First-principles data

Within r2SCAN+rVV10, Mn substituting for V (14-fold site) in V8W (I4/mmm) (1 in 24) is found to have a density of states within about 0.4 eV of the Fermi energy of 1.308 states/eV per atom.

The neutral Ga vacancy (site 2 of 3) in Ga<sub>3</sub>Al<sub>3</sub>N<sub>5</sub>As (P3m1, No. 156) (48-atom cell) was studied in r2SCAN+SOC, where its density of states within about 0.4 eV of the Fermi energy equals 0.073 states/eV per atom.

Within HSE12, Na substituting for Li in Rb<sub>2</sub>LiCdF<sub>6</sub> (Fm-3m, No. 225) (1 in 4) is found to have a density of states within about 0.4 eV of the Fermi energy of 0.388 states/eV per atom.

Within LDA (VWN), a sheet of Ti2PSe2 (R-3m) (1 layer) is found to have a density of states within about 0.2 eV of the Fermi energy of 0.411 states/eV per atom.

ScCoNiGa (F-43m, No. 216) was studied in DFT (PBEsol), where its density of states within about 0.4 eV of the Fermi energy equals 0.637 states/eV per atom, its spin polarisation near the Fermi level equals 3.60 % and its largest local spin magnetic moment μ<sub>spin</sub> equals 0.550 μB.

The (010) surface of BaS2 (C2/c) (7.0 Å film) was studied in DFT (PBEsol), where its ionization potential equals 3.4 eV.

the Cs<sub>2</sub>LaAgI<sub>6</sub> (10-10) surface (P-3m1, No. 164) (7.2 Å film) was studied in r2SCAN meta-GGA, where its ionization potential equals 5.3 eV.

Within DFT-LDA, the SrPd<sub>2</sub>Al (010) surface (Pmmn, No. 59) (6.9 Å film) (remark: doubtful) is found to have a density of states within about 0.2 eV of the Fermi energy of 0.332 states/eV per atom.

the ZrAuAl<sub>2</sub> (100) surface (Cmcm, No. 63) (10.2 Å film) was studied in r2SCAN+SOC, where its work function equals 4.4 eV.

B substituting for Se in a sheet of Pd<sub>2</sub>Te<sub>2</sub>SeS (1 in 4) was studied in r2SCAN meta-GGA, where its density of states within about 0.4 eV of the Fermi energy equals 0.429 states/eV per atom.

Within HSE06 hybrid DFT, the Cs<sub>2</sub>MgSnTe<sub>4</sub> (100) surface (I-42m, No. 121) (4.5 Å film) is found to have a surface energy per unit area of 0.2 J/m2.

the Y<sub>5</sub>RhAu<sub>4</sub> (110) surface (P4/mmm, No. 123) (5.0 Å film) was studied in DFT-LDA (remark: doubtful: it includes the strain energy of another functional's geometry), where its surface energy per unit area equals 1.4 J/m2.

Au5Ag4Zn4 (I4/m) was studied in PET-OMat-S (machine-learned potential), where its polycrystalline shear modulus in the Voigt-Reuss-Hill approximation equals 21.61 GPa, its modulus of elasticity (Hill average) equals 60.65 GPa, its C11 equals 123.4 GPa, its C12 equals 96.47 GPa, its C13 equals 94.42 GPa and its C33 equals 122.8 GPa.

Sr substituting for Ca in rock-salt CaO (Fm-3m) (1 in 27) was studied in HSE06 hybrid DFT, where its energy of substitution equals 0.7 eV.

Within HSE06 hybrid DFT, V<sub>2</sub>AlC (vanadium aluminum carbide) (R3m, No. 160) is found to have a calculated bandgap energy of 0.0 eV. Measurements on V2AlC (MAX phase) find a band gap of 0 eV (metallic, no gap).

Within HSE06 hybrid DFT, Sc<sub>4</sub>HfPd<sub>5</sub> (P4/mmm, No. 123) is found to have a density of states within about 0.2 eV of the Fermi energy of 0.525 states/eV per atom.

Within DFT (PBEsol), Sc<sub>3</sub>RhNi<sub>2</sub>Si<sub>3</sub> (Amm2, No. 38) is found to have a formation enthalpy of -1.0 eV per atom.

Neutral antisite C on the Ni sublattice in NiCN<sub>2</sub> (nickel carbodiimide) (Cmcm, No. 63) (32-atom cell, from the pure elements) was studied in DFT (PBEsol), where its formation enthalpy equals 2.4 eV.

Within B3PW91, BaCoSeSO<sub>8</sub> (Cm, No. 8) is found to have a largest local spin magnetic moment μ<sub>spin</sub> of 2.732 μB and a median energy of optical excitations of 14.34 eV.

Within DFT (PBEsol), Rb3HCl2 (P-3m1) (remark: without LO-TO splitting) is found to have a highest Γ-point phonon frequency of 584 cm-1.

A neutral In-on-Y antisite in LaY2ScIn4 (R-3m) (32-atom cell) was studied in r2SCAN meta-GGA, where its density of states within about 0.4 eV of the Fermi energy equals 0.648 states/eV per atom.

Within r2SCAN+rVV10, Hg substituting for In (site 2 of 3) in In<sub>2</sub>S<sub>3</sub> (indium sulphide) (I4<sub>1</sub>/amd, No. 141) (1 in 16) (remark: doubtful) is found to have a net μ<sub>spin</sub> per cell of 0.118 μB and a largest local spin magnetic moment μ<sub>spin</sub> of 0.127 μB.

Within DFT (PBEsol), the neutral H vacancy (1-fold site) in K<sub>2</sub>AlH<sub>5</sub> (P4/mmm, No. 123) (32-atom cell, from the pure elements) is found to have a formation enthalpy of 1.3 eV.

Within PBEsol+DMFT, Hf substituting for Co in delafossite PdCoO<sub>2</sub> (R-3m, No. 166) (1 in 7) is found to have a largest long-lived d-shell local moment in the paramagnetic state of 0.153 μB and a max. d-shell μ<sub>inst</sub> of 1.034 μB.